Computed values

Within rev-vdW-DF2, surface-bound Rh(CH3C(O)CHC(CH2)O)(CO)2 on rhodium (111) is found to have a nearest-neighbor distance from adsorbate Rh to surface Rh of 2.52 Å, a d_min(C–Rh), adsorbate C to surface Rh of 1.94 Å, a d_min(O–Rh), adsorbate O to surface Rh of 2.19 Å, a maximum C-C bond length within the adsorbate of 1.50 Å, a d_max(Rh-O) within the adsorbate of 2.25 Å and a d_max(C-O) within the adsorbate of 1.32 Å.